First-principles data

[HISS] near-interfacial V_O in an amorphous HfO2/InGaZn4O7 bilayer, both layers amorphous, site with 1 Ga and 2 Zn neighbors in amorphous InGaZn4O7, 4.0 Å away from interface 2 (remark: one site in one model; shallow levels aren't counted; includes a wider rearrangement of the stack; a lower structure may be missing): equilibrium charge state for EF = E_VBM of a-InGaZn4O7 = 2 e, stable charge q with the Fermi energy at the amorphous InGaZn4O7 conduction-band edge = 0.00 e
[HSE06] V_O–S complex near the a-Al2O3/a-InGaZn4O7 interface, z = 0.1 Å into amorphous Al2O3, with z = 0 at interface 1 (remark: one site in one model; shallow levels aren't counted; the defect moves or rebonds away from this site; includes a wider rearrangement of the stack; a charge that is stable in HSE06 wasn't tried in r2SCAN; its depth differs with its charge): equilibrium charge state for EF = E_VBM of a-InGaZn4O7 = 4 e, stable charge q with the Fermi energy at the amorphous InGaZn4O7 conduction-band edge = 0.00 e